Simulation summary

With transition-state theory on PBEsol with r2SCAN+rVV10's prefactor, we obtain for a single Zn adatom on Si(100)-(2×1), with one H on each dimer atom (remark: the same calculation in r2SCAN+rVV10 missed its lab check on barriers; the prefactor is assumed, and may be tenfold off) a jump rate per path in the next-easiest direction after the easiest at 25 °C of 4.7e+07 s⁻¹, a jump rate per path in the next-easiest direction after the easiest at 100 °C of 5.5e+08 s⁻¹, a jump rate per path in the next-easiest direction after the easiest at 250 °C of 9e+09 s⁻¹ and a jump rate per path in the next-easiest direction after the easiest at 400 °C of 4.3e+10 s⁻¹.

Calculations on a niobium adatom on rhodium (110) with transition-state theory on PBEsol (remark: the same calculation in r2SCAN+rVV10 missed its lab check on barriers; the adatom is metastable, as it's lower once it enters or rearranges the surface) yield a jump rate per path in the next-easiest direction after the easiest at 25 °C of 3.7e-20 s⁻¹, a jump rate per path in the next-easiest direction after the easiest at 100 °C of 8.1e-14 s⁻¹, a jump rate per path in the next-easiest direction after the easiest at 250 °C of 1.4e-06 s⁻¹ and a jump rate per path in the next-easiest direction after the easiest at 400 °C of 0.014 s⁻¹.

Calculations on a single Bi adatom on Cu(110) with transition-state theory on PBEsol with r2SCAN+rVV10's prefactor (remark: the same calculation in r2SCAN+rVV10 missed its lab check on barriers) yield a jump rate per path in the next-easiest direction after the easiest at 25 °C of 4.8e-12 s⁻¹, a jump rate per path in the next-easiest direction after the easiest at 100 °C of 2.6e-07 s⁻¹, a jump rate per path in the next-easiest direction after the easiest at 250 °C of 0.062 s⁻¹ and a jump rate per path in the next-easiest direction after the easiest at 400 °C of 59 s⁻¹.

With transition-state theory on r2SCAN+rVV10, we obtain for a niobium adatom on molybdenum (211) (remark: this method missed its lab check on barriers; the program warned about an electronic state; the slab's magnetism may be an artefact) a jump rate per path in the next-easiest direction after the easiest at 25 °C of 2.8e-30 s⁻¹, a jump rate per path in the next-easiest direction after the easiest at 100 °C of 7.9e-22 s⁻¹, a jump rate per path in the next-easiest direction after the easiest at 250 °C of 3.3e-12 s⁻¹ and a jump rate per path in the next-easiest direction after the easiest at 400 °C of 7.2e-07 s⁻¹.

Calculations on a single Au adatom on Ag(110) with transition-state theory on PBEsol with r2SCAN+rVV10's prefactor (remark: the same calculation in r2SCAN+rVV10 missed its lab check on barriers) yield a jump rate per path in the next-easiest direction after the easiest at 25 °C of 1.1e-07 s⁻¹, a jump rate per path in the next-easiest direction after the easiest at 100 °C of 0.00082 s⁻¹, a jump rate per path in the next-easiest direction after the easiest at 250 °C of 21 s⁻¹ and a jump rate per path in the next-easiest direction after the easiest at 400 °C of 5900 s⁻¹.

With transition-state theory on r2SCAN+rVV10 with PBEsol's prefactor, we obtain for a gold adatom on tungsten (211) (remark: this method missed its lab check on barriers; the program warned about an electronic state; the slab's magnetism may be an artefact) a jump rate per path in the next-easiest direction after the easiest at 25 °C of 12000 s⁻¹, a jump rate per path in the next-easiest direction after the easiest at 100 °C of 450000 s⁻¹, a jump rate per path in the next-easiest direction after the easiest at 250 °C of 2.7e+07 s⁻¹ and a jump rate per path in the next-easiest direction after the easiest at 400 °C of 2.7e+08 s⁻¹.

With transition-state theory on rev-vdW-DF2 with r2SCAN+rVV10's prefactor, we obtain for a single Nb adatom on bare GaN(10-10) (remark: the same calculation in r2SCAN+rVV10 missed its lab check on barriers; the adatom is metastable, as it's lower once it enters or rearranges the surface; assumes that the spin changes freely along the path) a jump rate per path in the next-easiest direction after the easiest at 25 °C of 7.3e-53 s⁻¹, a jump rate per path in the next-easiest direction after the easiest at 100 °C of 1.2e-39 s⁻¹, a jump rate per path in the next-easiest direction after the easiest at 250 °C of 1.5e-24 s⁻¹ and a jump rate per path in the next-easiest direction after the easiest at 400 °C of 3.4e-16 s⁻¹.

Calculations on an isolated S adatom on the bare AlN(10-10) surface with transition-state theory on rev-vdW-DF2 with r2SCAN+rVV10's prefactor (remark: the same calculation in r2SCAN+rVV10 missed its lab check on barriers; assumes that the spin changes freely along the path) yield a jump rate per path in the next-easiest direction after the easiest at 25 °C of 2.7e-15 s⁻¹, a jump rate per path in the next-easiest direction after the easiest at 100 °C of 1.2e-09 s⁻¹, a jump rate per path in the next-easiest direction after the easiest at 250 °C of 0.0031 s⁻¹ and a jump rate per path in the next-easiest direction after the easiest at 400 °C of 11 s⁻¹.

With transition-state theory on PBEsol with r2SCAN+rVV10's prefactor, we obtain for an isolated Ni adatom on the bare InP(110) surface (remark: the same calculation in r2SCAN+rVV10 missed its lab check on barriers; the adatom is metastable, as it's lower once it enters or rearranges the surface; it lies within the top layers, so is no ordinary adatom) a jump rate per path in the next-easiest direction after the easiest at 25 °C of 2.5e-16 s⁻¹, a jump rate per path in the next-easiest direction after the easiest at 100 °C of 1e-10 s⁻¹, a jump rate per path in the next-easiest direction after the easiest at 250 °C of 0.00026 s⁻¹ and a jump rate per path in the next-easiest direction after the easiest at 400 °C of 0.93 s⁻¹.

Calculations on a tin adatom on ruthenium (10-10) with transition-state theory on RPBE with PBEsol's prefactor (remark: the same calculation in r2SCAN+rVV10 missed its lab check on barriers; the program warned about an electronic state; the slab's magnetism may be an artefact) yield a jump rate per path in the next-easiest direction after the easiest at 25 °C of 7.8e-05 s⁻¹, a jump rate per path in the next-easiest direction after the easiest at 100 °C of 0.15 s⁻¹, a jump rate per path in the next-easiest direction after the easiest at 250 °C of 880 s⁻¹ and a jump rate per path in the next-easiest direction after the easiest at 400 °C of 110000 s⁻¹.